r2SCAN+rVV10 gives HBr adsorbed on graphite(0001) (coverage 0.77 per nm², intact) a shortest nonbonded distance from adsorbate H to surface C of 2.41 Å and a largest change in Br-H bond length on adsorption of 0.007 Å.